Simulation summary

According to LDA, chalcopyrite copper indium diselenide (110) (8.3 Å thick) (remark: doubtful: it includes the strain energy of another functional's geometry) has a surface energy of 0.5 J/m2.
At the PBE level, RuFe2Ni (110) (P4/mmm) (8.4 Å thick) shows a surface energy of 2.0 J/m2.
At the PBEsol level, the (0001) surface of LiFe6Ge4 (R-3m) (19.2 Å film) shows a surface energy of 1.8 J/m2.
At the MACE-MPA-0 (machine-learned potential) level, Nb5Sb4 (001) (I4/m) (7.1 Å thick) shows a surface energy of 1.5 J/m2.
At the PBE level, the (110) surface of TiCoNiAl (P4mm) (4.2 Å film) shows a surface energy of 1.6 J/m2.
According to PBEsol, AlCu (11-20) (P-6m2) (9.8 Å thick) (remark: doubtful: it includes the strain energy of another functional's geometry) has a surface energy of 1.3 J/m2.
According to PET-MAD-S 1.6 (machine-learned potential), TiIrSi2 (010) (P21/m) (6.0 Å thick) has a surface energy of 1.5 J/m2.
At the PET-OMat-S+D3(BJ) (machine-learned potential) level, the (010) surface of orthorhombic BaCl2 (Pnma) (9.3 Å film) shows a surface energy of 0.4 J/m2.